Q: What does LAK on r2SCAN geometries give for Zn2SnO4 (P4122) doped to 1.5×10²¹ cm⁻³ with Cl on the O sublattice (3.12% of sites) (periodic array of neutral dopants, site beside 3 Zn and 1 Sn, at the undoped r2SCAN lattice, site symmetry 1, no SOC) (remark: the same calculation in HSE06 missed its lab check)?
A: The calculated shift in band-gap energy when the undoped host is given as many electrons, balanced by a uniform positive background charge is -0.008 eV, the optical band gap widening (undoped host, same electron concentration, jellium background) is 1.353 eV, the conductivity effective mass of the undoped host with an equal electron concentration in jellium is 0.465 m_e and the Drude plasma frequency of the pristine host with the same electron concentration and a uniform compensating background is 2.14 eV.

Q: What does HSE06 on r2SCAN+rVV10 geometries give for a free-standing (011) slab of polar orthorhombic (Pca21) Hf0.5Zr0.5O2 with 8 cation layers (c as polar axis, alternating Hf and Zr planes, at -1.5% biaxial strain, positive face terminated by 1 OH⁻ and negative face by 1 H⁺ per cell of 36 Å²) (remark: not checked against measurements; the bare film is only metastable; sensitive to the arrangement of H)?
A: The change in ionization potential relative to the bare film (from the bulk VBM, averaged over both surfaces) is 0.51 eV.

Task: estimate the r2SCAN meta-GGA result for an O atom (bonded to 2 In and 1 Ga; 2.45 Å from the defect) at interstitial H (charge -1; as H on metal; nearest metals In at 1.9 Å, In at 2.3 Å, Ga at 3.0 Å, Ga at 3.1 Å and In at 3.2 Å) in amorphous In-Ga oxide (In:Ga = 2:1) (remark: such values missed their lab check; a learned potential made the glass; usually not the lowest form at this charge).
Answer: oxygen-17 quadrupolar coupling C_Q 5.56 MHz and η (EFG) 0.58

Q: What does r2SCAN meta-GGA give for Ti-substituted rutile GeO2 (P42/mnm) ([Ti] = 1.5×10²¹ cm⁻³, 4.17% of Ge sites) (periodically repeated neutral dopants, lattice constants fixed at the undoped r2SCAN values, no SOC) (remark: not checked against measurements)?
A: The host-band free-carrier density normalised to the dopant density is 0.00.

Q: What does RPBE//rev-vdW-DF2 give for the reaction Al(CH3)3F* + RuF4* → Al(CH3)2F* + Ru(CH3)F4* on Al/Ru-terminated RuAl(110) (remark: this method puts whole depositions too far uphill; a bond is so stretched that an adsorbate may be little more than its pieces)?
A: The reaction energy with each species adsorbed separately is -0.69 eV.

Q: What does r2SCAN ΔSCF on r2SCAN+rVV10 geometries give for an F atom (bonded to Mo; one of 6 alike) of intact adsorbed MoF6 on bare, unpassivated (110) GaAs (coverage 0.74 × 10¹⁴ cm⁻²) (remark: not checked against measurements; less sure, as electrons probably drifted into a level that the hole pulls down)?
A: The F 1s core-electron binding energy shift (ΔCEBE) relative to F bound to Mo in an isolated MoF6 molecule is -3.48 eV and the F 1s BE shift due to final-state effects, referenced to F bound to Mo in MoF6 vapor is -2.18 eV.

Q: What does r2SCAN meta-GGA give for interstitial N in TiB2 (P6/mmm) (another low site, N next to 2 B and 3 Ti, 1.61 Å from the nearest ideal B site) (remark: rough, from a coarse k-mesh)?
A: The relaxation volume is 9.3 Å³.

Task: estimate the r2SCAN ΔSCF on r2SCAN+rVV10 geometries result for a Si atom (bonded to 3 H, and to Ir of the surface) of intact adsorbed SiH3 on adsorbate-free Ir (111) facet (coverage 0.98 × 10¹⁴ cm⁻²) (remark: not checked against measurements; at best metastable, as a reacted form is lower).
Answer: XPS chemical shift of Si 2p3/2 vs. Si bonded to 4 H in SiH4(g) (adsorbate-free surface work function added) -2.74 eV, initial-state Si 2p3/2 binding energy shift (vs. Si bound to 4 H in gaseous SiH4, work function of the adsorbate-free surface added) 0.40 eV and final-state (FS) term of the Si 2p3/2 CLS (ref. Si bound to 4 H in SiH4 gas, adsorbate-free surface WF added) -3.14 eV

Q: What does HSE06-D3//r2SCAN+rVV10 give for WF6 on the fluorinated rutile GeO2(110) surface carrying 5.6 terminal and 5.6 bridging F atoms per nm² (molecularly adsorbed at 0.93 per nm²) (remark: not checked against measurements; depends on the slab's thickness)?
A: The E_slab+ads − E_slab − E_ads,free is -0.37 eV.

Task: estimate the result of a mean-field microkinetic model on optB88-vdW//rev-vdW-DF2 (worse than guessing on published processes) for thermal ALD of tungsten on W(110) with W(CO)6 as the precursor, followed by O2 and then NH3 (doses: 10 Pa for 2 s then 100 Pa for 10 s then 100 Pa for 10 s, with 5 s purges) (remark: this model missed its lab check; the model has no sink for the precursor's carbon, so any that stays limits growth; saturation is unsure, as dense layers rebuild the surface).
Answer: ALD window lower temperature limit, 50–400 °C scan 300 °C

Q: What does dielectric-dependent r2SCAN hybrid on r2SCAN geometries give for beryllium on the silicon sublattice at the Si core of a basal 30° Shockley partial in SiC (carborundum) (P63mc, hexagonal) (4H polytype, Burgers vector 1/3⟨1-100⟩, line along ⟨11-20⟩, glide plane (0001), core structure: glide set, with its core atoms paired along the line, one defect per 12.3 Å of line) (remark: the same calculation in r2SCAN missed its lab check in Si)?
A: The segregation energy from the bulk (charge state -2) to the dislocation core (charge state 0), Fermi level at mid-gap, sign chosen so that positive means attraction is 2.08 eV.

Q: What does RPBE give for In in fcc Rh at the Σ = 11 symmetric tilt boundary, GB plane (113), rotation axis [1-10] (area per solute atom of 0.84 nm²) (remark: the same calculation in r2SCAN missed its lab check)?
A: The E_seg,min (from a bulk Rh substitutional site, negative if bound) is -0.34 eV.